Task: estimate the rev-vdW-DF2 result for the band of the Si-O stretch of OH bonded to Hf and Si (mixed with the motion of the slab's own bonds; one mode per cell) at the reacting site before the step O-HfCl3* + N2H4 → O-HfCl2(NHNH2)* + HCl (earlier: HfCl4 binds at O-H and loses Cl as HCl) on (101)-oriented alpha-cristobalite SiO₂ with 4.9 Q3 Si-OH surface sites per nm² (slab model with a cell area of 1.6 nm²).
Answer: ⟨d⟩ of the stretching bonds 1.688 Å

Task: estimate the DFT (PBEsol) result for the band of the Si-H stretch of SiH bonded to four Si (one mode per cell) at the reacting site after the step BH3(g) → BH2* + H* (at an adatom and the nearest rest atom (bare Si and bare Si)) on clean Si(111)-2×2 with adatoms (slab model with a cell area of 1.5 nm²) (remark: the product may have lower forms).
Answer: ⟨d⟩ of the stretching bonds 1.512 Å

Task: estimate the r2SCAN+rVV10 result for the band of the C-C stretch of CH3 bonded to C (mixed with the wag of CH2 bonded to C and Si; one mode per cell) at the reacting site after the step N-H* + Si(nPr)Cl3 → N-Si(nPr)Cl2* + HCl on (0001) surface of β-Si₃N₄ bearing 6.0 NH₂ and 6.0 NH per square nanometer (slab model with a cell area of 1.5 nm²) (remark: the product may have lower forms).
Answer: ⟨d⟩ of the stretching bonds 1.523 Å, Cartesian IFC between the bonded atoms in the bond direction 18.3 eV/Å² and portion of the band attributable to the stated motion 50 %